At the vdW-DF-cx level, Co2Ag3Al3 [P4/mmm] (at 10 GPa) shows a net magnetization of 0.06 μB per atom.

At the DFT (PBEsol) level, Mn2CuIn [F-43m] shows a net magnetization of 0.07 μB per atom.

According to LAK, RhCo2Pt2Al5 [P4/mmm] has a net magnetization of 0.17 μB per atom.

At the OFR2 level, LaNiO2 [P4/mmm] (at 15 GPa) shows a net magnetization of 0.17 μB per atom.

According to DFT (LDA), Ti3Pd2PtIn3 [P-62m] (+3.6% uniaxial strain along [0001]) has a net magnetization of 0.00 μB per atom.

At the DFT (r2SCAN) level, UGeSe [I4/mmm] shows a net magnetization of 0.68 μB per atom.

At the DFT (r2SCAN) level, CrPt6Sb [P4/mmm] shows a net magnetization of 0.50 μB per atom.

At the DFT (LDA) level, Rh5Co [P2/m] (spins parallel) shows a net magnetization of 0.34 μB per atom.

At the DFT (r2SCAN) level, hcp Ni [P63/mmc] shows a net magnetization of 0.73 μB per atom. Experimentally, Ni (fcc, Fm-3m) has a saturation moment per atom of 0.6 μB.

At the DFT (PBEsol) level, D023 MnPd3 [I4/mmm] (-2% biaxial strain in the (100) plane) shows a net magnetization of 1.12 μB per atom.

According to DFT (PBEsol), Co3Ni3GeSi5 [Pmm2] (-0.5% biaxial strain in the (001) plane) has a net magnetization of 0.10 μB per atom.

At the DFT (r2SCAN) level, Mn3Pt [Pm-3n] (spins up-up-down) shows a net magnetization of 0.85 μB per atom.

At the DFT (r2SCAN) level, CrHf2NbN4 [I-4m2] shows a net magnetization of 0.41 μB per atom.

At the DFT (PBEsol) level, L12 PtNi3 (+3.6% shear strain between [110] and [001]) shows a net magnetization of 0.59 μB per atom. In the lab, unstrained PtNi3 (Cu3Au type (L1_2), ordered, Pm-3m) shows a saturation moment per atom of 0.38 μB (annealed, ordered; extrapolated to 0 K).

According to DFT (PBEsol), V5C4N [R-3m] (on the lattice of Nb5C4N) has a net magnetization of 0.11 μB per atom.

According to PBEsol+SOC, ZrMnPd6 [P4/mmm] has a net magnetization of 0.52 μB per atom.